Calculated properties

ZrPd (space group Cmcm) by r2SCAN -> reflectivity for light of wavelength 450 nm 45 %, reflectivity for light of wavelength 550 nm 51 %, reflectivity for light of wavelength 633 nm 56 %, reflectivity for light of wavelength 650 nm 56 %
Mn5Si3-type pentamolybdenum trisilicide by r2SCAN -> CIELAB lightness 77, CIELAB a* 1, CIE b* 1, CIELAB chroma 1
Rh₅ZrSc₂Ge₂ (space group P4/mbm, No. 127) by r2SCAN -> average interband ε₂ between 800 and 2500 nm 36
InNaRb₂As₂ (space group Ibam, No. 72) by r2SCAN+rVV10 -> energy above hull (E_hull) 0.0 meV atom⁻¹, atomisation energy per atom 2.58 eV per atom, crystallographic density Dx 4.15 g/cm3